First-principles data

| Formula | Symmetry | Case | Theory | Remark | Result |
|---|---|---|---|---|---|
| amorphous multicomponent oxide with In, Ga and Zn cations in a mole ratio of 3:2:1 | - | O atom (bonded to 1 In, 1 Ga and 1 Zn; 2.88 Å from the defect) at interstitial H (charge +1; as a hydroxyl; nearest metals Ga at 2.5 Å, In at 2.7 Å, Zn at 2.8 Å, Ga at 3.1 Å and In at 3.1 Å) | HSE06 on r2SCAN geometries | such values missed their lab check; a learned potential made the glass; includes a lasting rearrangement of the glass | C_Q (e²qQ/h) of ¹⁷O 4.67 MHz |
| transition state in the aqueous oxidation of the Si-Ge bond of SiH2(GeH3)-GeH3 (a cluster model of SiGe) by HOCl | - | 3 further explicit waters, etchant at 1 mol/L, one-step oxidation; at this point: Si-O forms, Ge-O forms, Si-Ge breaks, O-Cl breaks and H transfer | ωB97M-V/SMD//B3LYP-D4 | - | Si–Ge(leaving group) Wiberg bond index 0.77; IAO partial charge of the central Si 0.52 e; q_IAO(leaving Ge) 0.18 e; Wiberg bond index (WBI) for the incipient Si–O bond 0.40 |
| (100) silicon with a 2×1 dimer reconstruction and every dimer atom singly H-terminated | - | etch step (*Si)SiI3 + I2(g) → *SiI + SiI4(g) (I2 breaking the last Si-Si back bond; once the site has reacted with 2 HI), 1.18 nm² supercell | HSE06-D3(BJ)//r2SCAN+rVV10 | its k-points omit Γ, so the gap may be too wide | calculated electronic gap of the starting thin slab model, counting surface states 2.22 eV; vacuum-aligned HOMO level of the starting slab -5.78 eV; lowest unoccupied level of the slab relative to the vacuum level before reaction -3.56 eV |
| gas-phase reaction SiCl(CH3)3 + Si(NH2)(OSiH3)3 → Si(CH3)3(NH2) + SiCl(OSiH3)3 | - | second reactant: a molecular model of an amino group on oxide; surface modeled: silicon oxynitride | ωB97M-V//ωB97X-D3(BJ) | not checked against measurements | ΔGr at 1 bar and 100 °C 24.0 kJ mol⁻¹; ΔGr at 1 bar and 200 °C 23.7 kJ mol⁻¹; ΔGr at 1 bar and 300 °C 23.5 kJ mol⁻¹; ΔGr at 1 bar and 400 °C 23.3 kJ mol⁻¹ |
| α-gallium(III) nitride | - | Ptᵢ, charge +4, atom: N with 3 Ga at 1.95 to 2.00 Å and 1 Pt at 2.08 Å, 2.1 Å from the defect | HSE06 ΔSCF on r2SCAN geometries | such values missed their lab check | N 1s core-level binding energy shift from the defect-free crystal 1.84 eV |
| a free-standing (100) film of 6 cation layers cut from polar orthorhombic (Pca21) Hf0.5Zr0.5O2 | - | polar axis c, Hf and Zr in alternate planes, 1×2 cell, bare, doped with 1 Y for Hf and 1 interstitial H per 51 Å² cell, dopants in the second cation layer at the face with the lower vacuum level before doping | r2SCAN+rVV10 | not checked against measurements; includes a move of the H to the surface | E_sol (bixbyite Y₂O₃ and H₂O consumed, monoclinic HfO₂ released) -0.943 eV per Y; doping-induced shift in the vacuum-level offset (high-E_vac side minus low-E_vac side, as assigned before doping) 1.49 eV |
| a-InZnO (In:Zn = 2:1) | - | O atom (bonded to 2 In and 1 Zn; 2.61 Å from the defect) at interstitial H (charge -1; as H on metal; nearest metals Zn at 1.7 Å, In at 2.0 Å, Zn at 2.5 Å, In at 3.1 Å and In at 3.3 Å) | DFT-r2SCAN | such values missed their lab check; a learned potential made the glass; usually not the lowest form at this charge; includes a lasting rearrangement of the glass; the sign means little, as η is near 1 | C_Q (e²qQ/h) of ¹⁷O 3.06 MHz; ηQ 0.92 |
| hexagonal lanthana | P-3m1 | Ni_{La}, charge +1, spin 2, about Cs symmetry, nucleus: O with 1 Ni at 1.93 Å and 3 La at 2.35 Å, 1.93 Å from the atom with the most spin | r2SCAN on HSE06 geometries | a lower, rearranged state exists; in a test radical the isotropic part was over 25% off the all-electron value | ¹⁷O Fermi contact term -15.0 MHz; axial component of the ¹⁷O hyperfine tensor, (A∥ − A_iso)/2 -6.24 MHz |
| α-Al2O3 | R-3c | Cr on Al's site, charge +2, spin 1/2, about C1 symmetry, nucleus: O with 1 Cr at 1.68 Å and 3 Al at 1.99 to 2.23 Å, 1.68 Å from the atom with the most spin | r2SCAN on HSE06 geometries | the sign means little, as η is near 1 | nuclear quadrupole coupling constant of ¹⁷O 1.55 MHz |
| amorphous multicomponent oxide with In, Ga and Zn cations in a mole ratio of 4:1:1 | - | O atom (bonded to 3 In and 1 Zn; 2.95 Å from the defect) at interstitial H (charge +1; as a hydroxyl; nearest metals In at 2.5 Å, In at 2.6 Å, In at 2.6 Å, In at 2.7 Å and Ga at 2.8 Å) | DFT-r2SCAN | not checked against measurements; a learned potential made the glass; without the cell's charged background, about 0.2 eV higher per unit of positive charge; with the core hole its sign may differ | ΔEB(O 1s, initial state) with respect to the pristine-film O average 0.24 eV; initial-state O 1s core-level shift (CLS) from the same atom's binding energy in the pristine structure 0.08 eV |
| decomposition of adsorbed WF₆ to adsorbed WF₅ and adsorbed F on silicon-terminated tetragonal WSi₂(112) with 14.5 preadsorbed fluorine atoms per square nanometer | - | 1.24 nm² surface supercell | optB88-vdW//rev-vdW-DF2 | the same calculation in rev-vdW-DF2 missed its lab check on clean surfaces' barriers; the surface itself rearranges; the layer rearranges into a lower form than its reference; the barrier may be too high, as the path starts above the reactants' lowest state; counts from the reactant's rearranged layer; the top may be too high, as its layer is in a higher form than the reactant's; may include a further rebuilding of the surface; no saddle, and the path may rise further | barrier along the proposed path, relative to the adsorbed reactant 1.30 eV |
| reaction O2* → 2 O* on Al/Cu-terminated θ-CuAl2(101) | - | - | optB88-vdW//rev-vdW-DF2 | not checked against measurements | reaction energy with each species adsorbed separately -5.31 eV |
| a-InGaO (In:Ga = 1:1) | - | O atom (neighbours Ga at 1.85 Å (which has 5 O), In at 2.19 Å (3 O), In at 2.27 Å (5 O), In at 2.33 Å (6 O); 2.75 Å from the defect) at an O vacancy holding one H (charge +1; as H on metal; the missing O was bonded to 3 In and 1 Ga; nearest metals In at 2.5 Å, In at 2.5 Å, In at 2.7 Å, Ga at 2.7 Å and In at 3.0 Å) | LAK ΔSCF on r2SCAN geometries | not checked against measurements; a learned potential made the glass; includes a lasting rearrangement of the glass; without the cell's charged background, about 0.2 eV higher per unit of positive charge | ΔEB(O 1s) with respect to the pristine-film O average 0.43 eV |
| SiH₂I adsorbed on Si-terminated IrSi(011) (axes b < a < c) precovered with 19.1 Ir per nm² | - | 1.57 nm² surface supercell | r2SCAN+rVV10//rev-vdW-DF2 | the same calculation in rev-vdW-DF2 missed its lab check on clean surfaces; the surface itself rearranges; an adsorbed state may be short-lived | formation energy E_f with respect to gaseous SiH₄, HI and H₂ -3.14 eV |
| amorphous multicomponent oxide with In, Ga and Zn cations in a mole ratio of 2:1:2 | - | Ga atom (bonded to 4 O; 3.56 Å from the defect) at an O vacancy holding one H (charge +1; as H on metal; the missing O was bonded to 1 In, 1 Ga and 1 Zn; nearest metals Ga at 1.9 Å, Zn at 2.2 Å, Zn at 2.7 Å, In at 3.0 Å and Ga at 3.7 Å) | LAK on r2SCAN geometries | such values missed their lab check; a learned potential made the glass | gallium-71 quadrupolar coupling C_Q 16.0 MHz |
| antipolar Pbca phase of ZrO₂ | - | on a (011) polar-phase template at 0% epitaxial strain, each phase in its own minimum-energy orientation | r2SCAN+rVV10 | - | average QTAIM atomic charge of Zr 2.69 e; average QTAIM atomic charge of O -1.35 e |